DFT results

Calculations on sulfur on the tellurium site (site 1 of 2) in AsBi$_{3}$Sc$_{8}$Te$_{4}$ (space group R$\bar{3}$m) (1 in every 8 substituted) with DFT-r2SCAN yield a substitution energy E$_{sub}$ of -0.27 eV.